First-principles data

a-InGaZnO4 (cooling rate 270 K/ps), O atom (bonded to 1 Ga and 2 Zn at 1.86 to 1.99 Å), defect-free, melt-quenched sample 3; r2SCAN meta-GGA (remark: such values missed their lab check; a learned potential made the glass); C_Q (e²qQ/h) of ¹⁷O: 4.81 MHz; quadrupolar asymmetry: 0.61